{"compound": "Cd2Al2SiGeO8F2", "space_group": "C2", "system": "-2.4% uniaxial strain along [010]", "method": "PET-OMAD-S (machine-learned potential)", "elastic strain energy [meV/atom]": 4.613, "axial stress under uniaxial loading (tensile positive) [GPa]": -5.591}